First-principles data

Formula  Functional  Remark  Result
Rh(C2H4)2 adsorbed on Rh(100)  optB88-vdW//rev-vdW-DF2  the same calculation in rev-vdW-DF2 missed its lab check  formation energy referenced to solid Rh and gas-phase CH₄ and H₂ 2.56 eV
CC(O)CC(CF₂)O on the (001) face of Al/Cu-terminated η2-CuAl in the b < c < a setting  RPBE//rev-vdW-DF2  the same calculation in rev-vdW-DF2 missed its lab check  energy of formation from CH₄(g), H₂O(g), HF(g) and H₂(g) 10.44 eV